First-principles data

formula  space group  system  theory  remark  minimum stable charge [e]
HfSiO4  I41/amd  La on Hf's site next to Y on Hf's site  HSE06 hybrid DFT  shallow levels aren't counted  -2